DFT results

| compound | symmetry | system | theory | remark | result |
|---|---|---|---|---|---|
| Mn2Fe3Ga3 | C2/m | elements: metals | r2SCAN | - | formation energy E_f of the most favorable swap defect between two different elements -0.14 eV |
| Ti2GeC MAX phase | P63/mmc | (10-10) surface | r2SCAN+rVV10 | - | E_surf 2.10 J/m² |
| Sc2ZrN3 | Immm | - | r2SCAN | - | fully quasi-harmonic mean linear thermal expansivity at T = 300 K computed with r2SCAN 7.1 ×10⁻⁶ K⁻¹; absolute ratio of negative- to positive-Grüneisen mode contributions to thermal expansion at 300 K, calculated with r²SCAN 0.00 % |
| barite-type BaSeO4 | - | - | HSE06 | - | calculated band gap 6.16 eV |
| BaAg3Zn2 | No. 63 | - | r2SCAN+rVV10 | - | density 7.65 g/cm3; E_compound − E_competing phases -17 meV atom⁻¹; E_coh 2.73 eV per atom; total density of states (TDOS) at E_F 0.41 per eV per atom |
| Pd3Sn2(010) slab | No. 72 | - | the study of adsorption in HSE06 (starting from r2SCAN's structures) | - | HSE06 adsorption energy of H 0.15 eV; E_ads of CO (HSE06) -0.281 eV; HSE06 adsorption energy difference E_ads(H) − E_ads(CO) 0.43 eV |
| Cu2HgSnTe3S | No. 8 | - | r2SCAN | - | density 6.43 g/cm3; E_compound − E_competing phases 36 meV atom⁻¹; E_coh 2.87 eV per atom |
| AgCuInGaTe4 | No. 82 | - | HSE06 | - | calculated direct band gap 1.09 eV; calculated band gap in the presence of spin-orbit coupling 0.86 eV; density 5.86 g/cm3; E_compound − E_competing phases 6 meV atom⁻¹ |
| Sc5Ru4Au | No. 123 | - | r2SCAN | - | magnetic moment per atom 0.00 μ_B/atom |
| BaAs2(001) slab | No. 7 | - | r2SCAN+rVV10 | may be polar | E_surf 0.65 J/m² |
| CeCoSi | No. 129 | - | r2SCAN | - | magnetic moment per atom 0.13 μ_B/atom |
| TaNb2B4 | No. 71 | - | PBEsol | - | density 9.48 g/cm3; total density of states (TDOS) at E_F 0.28 per eV per atom |